Simulation summary

RPBE predicts that Ru diffusion along the coincidence interface of Mo(001) with TiN(001) (commensurate 8:9 interface supercell, rotated 45°, TiN strained -0.7%/-0.7%) (remark: the same calculation in r2SCAN missed its lab check; an idealized interface) has an energy change on segregation from the lowest-energy site in bulk Mo (negative if energetically favourable) of -1.83 eV.
rev-vdW-DF2//r2SCAN+rVV10 predicts that the etch step (*Si)(*SiF)2SiF + H(g) → Si-H-Si, with the radical bridging the two atoms whose bond has parted (H• breaking the Si-Si chain bond) on Si(110), with one F on each top Si atom (1.25 nm² cell) (remark: not checked against measurements) has a product energy minus the sum of the isolated reactant energies of -0.54 eV.
DLPNO-CCSD(T)/CBS//B3LYP-D4 plus ωB97M-V/SMD solvation with no outer waters and a literature proton hydration energy predicts that the reaction [Sn(C2H8NO)(OH)(H2O)3]²⁺ ⇌ [Sn(C2H7NO)(OH)(H2O)]⁺ + 2 H2O + H⁺ in aqueous solution (ligand, in any protonation state: ethanolamine) (remark: the same calculation in ωB97M-V/SMD missed its lab check; the method's mean absolute error on like measurements is 4.4 log units) has an acid dissociation constant (pKa) at 25 °C of -1.9.
LAK on r2SCAN geometries predicts that a Zn atom (bonded to 4 O at 1.92 to 2.24 Å) in amorphous oxide of Ga and Zn in the atomic ratio 2:1 (sample 5, generated by quenching, no defect introduced) (remark: such values missed their lab check; a learned potential made the glass) has a ⁶⁷Zn NMR quadrupolar coupling parameter C_Q of 39.0 MHz.
r2SCAN meta-GGA gives the oxygen-silicon pair (O_As–Si_Al) in zinc-blende AlAs (lowest-energy configuration for each charge state) (remark: the pair may not be bound; one charge would lose its carrier to a band; not checked against measurements) an E(2+/1+) - E_VBM of -0.04 eV, a shift per unit pressure of the (+2/+1) defect level measured from the valence band edge, E_T − E_V of -104 meV/GPa and a pressure coefficient of E_C − ε(+2/+1) of 84 meV/GPa.
r2SCAN molecular dynamics gives a lattice Se atom given an initial recoil energy in tungsten selenide WSe2 (2H, 3-fold W-coordinated, 150 atoms at 0 K, r2SCAN+rVV10 cell, knock-on direction ~3° off [0001], 47° off a bond direction, 0.2 Å miss distance to the Se atom 3.3 Å downstream, E_PKA = 42.8 eV, one trajectory) an E_pot(t = 5.55 fs) − E_pot(perfect crystal) of 3.09 eV, an E_pot(t = 9.05 fs) − E_pot(perfect crystal) of 8.29 eV, an E_pot(t = 12.86 fs) − E_pot(perfect crystal) of 14.80 eV, an E_pot(t = 18.88 fs) − E_pot(perfect crystal) of 22.64 eV, an E_pot(t = 27.62 fs) − E_pot(perfect crystal) of 17.97 eV and an E_pot(t = 41.89 fs) − E_pot(perfect crystal) of 9.94 eV.
HSE06 (partly with r2SCAN force constants) + T-matrix and Boltzmann transport predicts that substitutional gallium on the beryllium site in wurtzite BeO [P63mc] (charge -1, defect conc. 1E20 cm-3, w/o free-carrier scattering) (remark: the same calculation in r2SCAN missed its lab check on dopants that give free carriers) has a mean inverse phonon lifetime at 3 THz from the defect mass difference alone of 3.6 ns⁻¹, a mean inverse phonon lifetime at 4 THz from the defect mass difference alone of 21 ns⁻¹, a mean inverse phonon lifetime at 6 THz from the defect mass difference alone of 380 ns⁻¹, a mean inverse phonon lifetime at 8 THz from the defect mass difference alone of 110 ns⁻¹, a mean inverse phonon lifetime at 12 THz from the defect mass difference alone of 51 ns⁻¹ and a mean inverse phonon lifetime at 16 THz from the defect mass difference alone of 73 ns⁻¹.
HSE06 on r2SCAN geometries predicts that a Zn atom (bonded to 5 O; 2.54 Å from the defect) at interstitial H (charge +1; as a hydroxyl; nearest metals Ga at 2.4 Å, Zn at 2.5 Å, Ga at 2.8 Å, Zn at 2.9 Å and Ga at 3.1 Å) in amorphous phase of In-Ga-Zn-O with 3:2:1 cation stoichiometry (remark: such values missed their lab check; a learned potential made the glass) has a ⁶⁷Zn NMR quadrupolar coupling parameter C_Q of -12.0 MHz.